## ScFeRh (Imma)
LDA results
mean density of states in a window of roughly ±0.4 eV centred on E_F: 0.918 states/eV per atom
DOS spin polarization near E_F: -13.91 %
highest spin magnetic moment among all atomic sites: 2.063 μ_B

## WTiMo2Te8 (Cm), neutral vacancy on the Te sublattice (V_Te) (site 3 of 4), supercell of 24 atoms
rVV10 results
mean density of states in a window of roughly ±0.4 eV centred on E_F: 0.580 states/eV per atom

## WTiSe2Te2 (P-6m2)
r2SCAN+rVV10 results
mean density of states in a window of roughly ±0.4 eV centred on E_F: 0.420 states/eV per atom

## PtSeTe (P3m1), P-on-Se substitution (P_Se), 25% P-doped
rev-vdW-DF2 results
mean density of states in a window of roughly ±0.4 eV centred on E_F: 0.321 states/eV per atom

## TiTaSi4 (F222)
TPSS results
mean density of states in a window of roughly ±0.4 eV centred on E_F: 0.272 states/eV per atom

## Ta2Nb3N5 (Amm2), C substituting for N (site 1 of 3), 20% C
vdW-DF-C09 results
remark: doubtful
mean density of states in a window of roughly ±0.4 eV centred on E_F: 0.311 states/eV per atom

## ZrTiNb (P-6m2)
LDA results
mean density of states in a window of roughly ±0.4 eV centred on E_F: 1.461 states/eV per atom

## RuCoSi (P-62m), Ni-on-Ru substitution (Ni_Ru), 11.1% Ni-doped
PBEsol results
mean density of states in a window of roughly ±0.4 eV centred on E_F: 1.066 states/eV per atom
DOS spin polarization near E_F: -25.90 %
highest spin magnetic moment among all atomic sites: 1.215 μ_B